Simulation summary

WSi2O7 (P2), (111) surface by r²SCAN+rVV10 (remark: may be polar) -> E<sub>surf</sub> 1.64 J/m2